Computed values

Cu (copper) (No. 225), pair of substitutional W and Cl atoms on the Cu sublattice, 108-site supercell, 4.92 Å apart, on lattice sites 5.05 Å apart, sharing 1 host neighbour by r2SCAN → shortest Cl-Cu interatomic distance 2.41 Å, off-center displacement of Cl 0.15 Å